r2SCAN predicts that Cs2PbTe2 in Ibam has a net magnetic moment of 0.00 μB per atom.
r2SCAN+rVV10 predicts that LaRuGa₃ in I4mm, no. 107 has a net magnetic moment of 0.00 μB per atom.